With PBEsol, we obtain for Nb2CN (Pmmn) a volume of 10.8 Å³ per atom.